First-principles data

Q: What does HSE give for F at the O position (next to 1 Mg, 2 Sn and 1 Zn) in magnesium zinc tin oxide MgZn$_{3}$Sn$_{2}$O$_{8}$ (C2/m, monoclinic) (1 out of 16) (remark: doubtful: it includes the strain energy of another functional's geometry)?
A: The substitutional energy is 1.0 eV.

Task: estimate the WC result for W at the Zr position (12-fold site) in zirconium copper silicide Zr$_{3}$Cu$_{4}$Si$_{4}$ (C2/m, monoclinic) (1 out of 9) (remark: doubtful: it includes the strain energy of another functional's geometry).
Answer: substitutional energy 2.7 eV